First-principles data

Task: estimate the r²SCAN ΔSCF on r²SCAN+rVV10 geometries result for an O atom (in Cl4HOSi2; bonded to H and Si; accepting an H bond from O, donating an H bond to O) of the adsorbed product of the step O-Si(SiCl3)Cl2* + H2O → O-Si(SiCl3)Cl(OH)* + HCl (earlier: Si2Cl6 binds at O-H and loses Cl as HCl; SiCl3 = trichlorosilyl) on α-cristobalite SiO₂(101) surface with 4.9 single silanol groups per nm² (surface coverage 0.61 nm⁻²) (remark: its lab check passed, but had no case like this; the product may have lower forms).
Answer: core-level O 1s binding energy (from the vacuum level of the adsorbate-free surface, calibrated to one measured line) 538.48 eV, core-level O 1s binding-energy shift (relative to the substrate's own line) 0.51 eV, initial-state part of the O 1s shift (relative to the substrate's own line) 0.42 eV and final-state (screening) part of the O 1s shift (relative to the substrate's own line) 0.09 eV